First-principles data

Crystal & Symmetry & System & Functional & Remark & Work function [eV] \\
\hline
Bi$_{2}$HgSn$_{2}$(001) surface & No. 2 & 11.5 Å thick & HSE & - & 4.14 \\
BaCa$_{2}$Ga$_{2}$Zn$_{2}$(11-20) surface & No. 166 & 6.8 Å thick & r²SCAN & - & 3.05 \\
AuPd$_{3}$Sn(001) surface & No. 15 & 4.6 Å thick & GGA-PBEsol & - & 5.03 \\
Pt5Ni4 & C2/m & (001) surface, 22.7 Å film & r²SCAN & - & 4.76 \\
PaCl$_{4}$ (protactinium(IV) chloride) & No. 141 & (110)-oriented surface, 8.8 Å thick & LDA+SOC & doubtful & 5.20 \\
Bi$_{2}$Pd$_{5}$Sr & - & (001) slab, around 12 Å in thickness, indices relative to the ordered structure's axes & GGA-PBEsol & - & 4.28 \\
Y5InAl4 & P4/mmm & (110) surface, 5.1 Å film & LDA & - & 3.38 \\
PtB (platinum monoboride) & - & (11-20) slab, approximately 9 Å thick, with Ni on the outermost Pt sites & r²SCAN & - & 4.88 \\
FeNiPt$_{2}$ & - & (100) slab, approximately 9 Å thick, with Mn on the outermost Fe sites & HSE & - & 4.62 \\
Cu$_{4}$La$_{3}$Pt$_{2}$ & - & (001) slab, t$_{film}$ ≈ 8 Å, surface ∥ parent {10-11}_hex, Au replacing the outermost Cu & r²SCAN & - & 3.34 \\
Mo2VSe5Te & - & Nb substituting for Mo (next to 4 Se and 2 Te) in a sheet, 1 in 6 & GGA-PBEsol & doubtful & 5.38 \\
Ir$_{3}$MgNb$_{2}$(101) surface & No. 123 & 11.3 Å thick & mBEEF & - & 4.22 \\
Hf3Au2CuAl3 & P-62m & (10-10) surface, 5.8 Å film & LDA & - & 3.76 \\
La4AuAg2Ga & R-3m & (10-10) surface, 7.6 Å film & r²SCAN & - & 2.91 \\
Au$_{3}$Ge$_{2}$(100) surface & No. 2 & 19.5 Å thick & r²SCAN & - & 4.75 \\
Fe$_{2}$PdPt(110) surface & No. 123 & 7.6 Å thick & HSE & doubtful: the run may have ended in a false, metastable or unconverged electronic or spin state & 4.61 \\